DFT results

Task: estimate the PBE+D3(BJ) result for P substituting for Se (next to 3 Mo) in TaMoS$_{2}$Se$_{2}$ in P3m1, trigonal (1 in 8).
Answer: DOS within ~0.4 eV of E$_{F}$ 0.472 states/eV per atom

Task: estimate the r2SCAN+D3(BJ)-ATM result for a neutral N vacancy (site 6 of 6) in HfZr2N3 in Cm (36-atom cell).
Answer: DOS within ~0.4 eV of E$_{F}$ 0.270 states/eV per atom

Q: What does r2SCAN+D3(BJ)-ATM give for a neutral vacancy on the Ce sublattice in Ce$_{2}$LaO$_{3}$ in P$\bar{3}$m1, trigonal (24-atom cell)?
A: The DOS within ~0.4 eV of E$_{F}$ is 0.681 states/eV per atom, the spin polarisation of the electronic states near the Fermi level is 38.37 %, the total spin magnetic moment of the cell is 6.659 μB and the largest atomic spin magnetic moment is 0.820 μB.

Task: estimate the DFT-LDA result for Ag substituting for Zn in LiZn$_{3}$ in P6$_{3}$/mmc, hexagonal (5.56% Ag) (remark: doubtful: the k-mesh, or the interpolation on it, may be too coarse).
Answer: DOS within ~0.4 eV of E$_{F}$ 0.212 states/eV per atom

Q: What does PBE+D3(BJ) give for a neutral In-on-Ag antisite in α′-Ag3In in Pm-3m (32-atom cell) (remark: doubtful)?
A: The DOS within ~0.4 eV of E$_{F}$ is 0.322 states/eV per atom.

Q: What does PW91 give for Mg$_{2}$La$_{12}$InPb in P1, triclinic?
A: The DOS within ~0.4 eV of E$_{F}$ is 1.313 states/eV per atom and the ΔE$_{mix}$ vs. Cm MgLa$_{6}$In and Cm MgLa$_{6}$Pb is -0.731 meV per atom.

Q: What does DFT (PBE) give for Al substituting for Si (site 2 of 4) in Ni$_{3}$IrSi$_{4}$ in Pm, monoclinic (25% Al)?
A: The DOS within ~0.4 eV of E$_{F}$ is 0.293 states/eV per atom.

Q: What does DFT (PBE) give for maslovite (PtBiTe)?
A: The DOS within ~0.4 eV of E$_{F}$ is 0.460 states/eV per atom.